ordered In0.2Ga0.4Al0.4As [I-4m2], uniaxial [110] strain of -3% by SevenNet-0 (machine-learned potential) → volume 24.5 A^3/atom